DFT results

crystal	symmetry	theory	shear modulus G [GPa]	elastic modulus [GPa]
AgP2 (silver phosphide)	P21/c	r2SCAN meta-GGA	29	78